compound  system  theory  lower frequency of the two O modes orthogonal to the reaction coordinate in a rigid host [cm⁻¹]  O vibrational frequency (higher of two transverse modes, frozen lattice) [cm⁻¹]
the transition state for diffusion of O into the stepped Ru(10-15) surface  the most weakly bound atom of an adsorbed layer of 14.8 O atoms/nm² (15 per cell), with the others left on the surface, between its most stable site up to 2.15 Å deep and that 2.15 to 4.3 Å deep  rev-vdW-DF2  589  761